cubic HfSrGe2O6 (F-43m), constrained to the SrHfPb2O6 lattice
functional: r2SCAN meta-GGA
remark: doubtful
electron effective mass: 0.44 m0

C2F3N (P21/c), at 1.5 GPa
functional: HISS+SOC
remark: doubtful
electron effective mass: 2.84 m0

tetragonal Pb5GeSe3S3 (P4/mmm)
functional: HSE06 hybrid DFT
electron effective mass: 0.18 m0

TeI4 (I41/amd)
functional: rev-vdW-DF2
electron effective mass: 1.05 m0

monoclinic NbAlCa2O6 (C2/m)
functional: DFT (PBEsol)
electron effective mass: 1.12 m0

Ag3NO3Se (R3c)
functional: vdW-DF-cx
electron effective mass: 0.51 m0

rhombohedral Al5In2P3As4 (R3m), under an applied pressure of 4 GPa
functional: DFT (PBEsol)
electron effective mass: 0.32 m0

BaCaHf2O6 (Pmm2)
functional: mBJ
electron effective mass: 0.75 m0

tetragonal ordered Mg0.25Cd0.75Te (I-42m), +0.75% (110) biaxial strain
functional: HSE06 hybrid DFT
electron effective mass: 0.12 m0

rhombohedral AlIn3ScN5 (R3m)
functional: r²SCAN+D3(BJ)-ATM
electron effective mass: 0.16 m0

monoclinic C14F8S2 (P21/c)
functional: rVV10
electron effective mass: 3.84 m0

C4H10 (P21/c), at 4 GPa
functional: DFT (PBEsol)
electron effective mass: 1.94 m0

C10H12P2O8S2 (P-1)
functional: rVV10
remark: doubtful
electron effective mass: 2.57 m0

trigonal Cd2SrAs2 (P-3m1), -0.8% uniaxial strain parallel to [0001]
functional: DFT (PBEsol)
remark: doubtful: the gap is so narrow that the bands may be inverted
electron effective mass: 0.03 m0

triclinic K2H4CoS2O10 (P-1)
functional: r2SCAN meta-GGA
remark: doubtful
electron effective mass: 7.05 m0

hexagonal PbRbP (P63mc)
functional: rSCAN
electron effective mass: 0.19 m0

monoclinic Ga2HfF8 (C2/m)
functional: DFT-LDA
remark: doubtful
electron effective mass: 1.05 m0

ilmenite-type ZnSnO3 (R-3), at 10 GPa
functional: vdW-DF2
electron effective mass: 0.18 m0

Mg7S5SeTe (R3m)
functional: r2SCAN meta-GGA
electron effective mass: 0.33 m0

triclinic In3Al3Se2S4 (P1)
functional: DFT (PBEsol)
remark: doubtful: the gap is so narrow that the bands may be inverted
electron effective mass: 0.25 m0

rhombohedral Ga6AsP5 (R3)
functional: DFT (PBEsol)
electron effective mass: 0.17 m0

Na2ZnBr4 (Cmmm), +2% biaxial strain in the (001) plane
functional: HSE06 hybrid DFT
electron effective mass: 0.38 m0

C18H12 (C2/c), at 0.5 GPa
functional: SCAN+rVV10
electron effective mass: 1.24 m0

rhombohedral CsBrF6 (R-3m), +1.5% uniaxial strain parallel to [0001]
functional: DFT (PBEsol)
remark: doubtful
electron effective mass: 2.71 m0